double perovskite Ca2CoTeO6, temperature: 300 by Boltzmann equation in PET-OMat, on a structure that the potential relaxed and DFT didn't (remark: without scattering by spins) -> lattice thermal conductivity κb at 300 K from BTE calculations with an ML potential 3.43 W/m·K, c-axis phonon thermal conductivity κph at T = 300 K (Boltzmann transport equation, MLFF) 3.90 W/m·K
Zr3PdC in Cmcm, orthorhombic, temperature: 300 by Boltzmann equation in PET-MAD, on a structure that the potential relaxed and DFT didn't (remark: without scattering by electrons; metallic, and in good metals electrons carry most of the heat; the lattice part leaves out scattering by electrons, so may be too high) -> lattice thermal conductivity κb at 300 K from BTE calculations with an ML potential 3.16 W/m·K, c-axis phonon thermal conductivity κph at T = 300 K (Boltzmann transport equation, MLFF) 6.75 W/m·K